Simulation summary

formula	case	theory	remark	log10[k(250 °C)/s⁻¹] for the adsorbed precursor state reacting	log10(k_rev/s⁻¹) at 250 °C	log10 of the reactive uptake coefficient at 250 °C
amorphous HfO2 with 6.7 OH per 100 Å² of surface	reaction O-H* + HfCl4 → O-HfCl3* + HCl at a full inhibitor layer of CF3C2H4SH (bound by CF3C2H4SH + OH* → C3H4SF3* + H2O; 3.3 per nm²), 1.19 nm² supercell, gas pressure 10 Pa	transition-state theory on rev-vdW-DF2//r2SCAN+rVV10	not checked against measurements; an unconfirmed saddle; one patch of a glass that a learned potential made; with estimated vibrations	7.6	10.7	-1.4